Crystal & Symmetry & System & Method & Substitution energy [eV] \\
\hline
ordered Si$_{0.5}$Ge$_{0.25}$Sn$_{0.25}$ & I2$_{1}$2$_{1}$2$_{1}$, no. 24 & substitutional Ga impurity at the Si site ($\mathrm{Ga_{Si}}$) (next to 2 Ge and 2 Si), substituted fraction x = 1/16 & r2SCAN+rVV10 & 0.0 \\
RbCN$_{5}$O$_{2}$ & P1, no. 1 & substitutional P impurity at the N site ($\mathrm{P_{N}}$) (site 4 of 5), substituted fraction x = 1/20 & r2SCAN meta-GGA & -4.7 \\
BSi$_{2}$P & I$\bar{4}$2d, no. 122 & substitutional As impurity at the P site ($\mathrm{As_{P}}$), substituted fraction x = 1/16 & r2SCAN meta-GGA & 0.5 \\
NbW$_{3}$S$_{5}$Te$_{3}$ & P3m1, no. 156 & substitutional P impurity at the S site ($\mathrm{P_{S}}$) (site 3 of 5), substituted fraction x = 1/15 & r2SCAN+D3(BJ) & 1.4 \\